{"compound": "subsurface interstitial F under the Ni/Si-terminated NiSi(111) surface", "system": "axes b < a < c, the most weakly bound atom of an adsorbed layer of 5.2 F atoms/nm² (4 per cell), with the others left on the surface, most stable site 2.15 to 4.3 Å deep", "method": "r2SCAN+rVV10 on rescaled rev-vdW-DF2 geometries", "remark": "the same calculation in rev-vdW-DF2 missed its lab check on pure metals", "energy relative to F on the surface [eV]": 3.68}
{"compound": "F absorbed interstitially just under the (110) surface of Mo", "system": "weakest-bound F at 5.3 atoms/nm² (3/cell), most stable site at 2.15–4.3 Å depth, others still adsorbed", "method": "r2SCAN+rVV10 on rescaled rev-vdW-DF2 geometries", "remark": "the same calculation in rev-vdW-DF2 missed its lab check on pure metals", "energy relative to F on the surface [eV]": 5.27}
{"compound": "subsurface interstitial F under the Si-terminated C54-TiSi2(111) surface", "system": "axes a < b < c, the most weakly bound atom of an adsorbed layer of 4.4 F atoms/nm² (3 per cell), with the others left on the surface, most stable site up to 2.15 Å deep", "method": "rev-vdW-DF2", "remark": "this method missed its lab check on pure metals; the clean surface is partly reconstructed; reference state: metastable, as a structure with another adatom moved lies lower", "energy relative to F on the surface [eV]": 2.71}
{"compound": "subsurface interstitial F under the Al/Ir-terminated IrAl(110) surface", "system": "2.0 F atoms/nm², most stable site up to 2.15 Å deep", "method": "r2SCAN+rVV10 on rescaled rev-vdW-DF2 geometries", "remark": "the same calculation in rev-vdW-DF2 missed its lab check on pure metals; a whole plane shifted sideways, so it may depend on the slab's size; reference state: has an imaginary mode, so a lower structure may lie near", "energy relative to F on the surface [eV]": 4.86}
{"compound": "atomic fluorine incorporated interstitially in tetragonal MoSi2 just below its Si-terminated (112) facet", "system": "weakest-bound of 4 F_ads per cell (4.8 nm⁻²) taken to its lowest-energy F_sub site ≤ 2.15 Å deep, the rest remaining F_ads", "method": "RPBE on rescaled rev-vdW-DF2 geometries", "remark": "the same calculation in rev-vdW-DF2 missed its lab check on pure metals; a host atom moved far off its site", "energy relative to F on the surface [eV]": 3.97}
{"compound": "F absorbed interstitially just under the (111) surface of Al", "system": "2.0 × 10¹⁴ F atoms/cm², most stable position down to a depth of 2.15 Å", "method": "r2SCAN+rVV10 on rescaled rev-vdW-DF2 geometries", "remark": "the same calculation in rev-vdW-DF2 missed its lab check on pure metals; reference state: has an imaginary mode, so a lower structure may lie near", "energy relative to F on the surface [eV]": 1.68}